Simulation summary

DFT (r2SCAN) gives Sc2BeSi3 (space group P6/mmm) a heat of formation of -0.6 eV atom⁻¹. DFT (r2SCAN) gives the Sm-Rh compound Sm7Rh3 (space group P6_3mc) an elastic shear modulus of 20 GPa and a Young's modulus of elasticity of 53 GPa.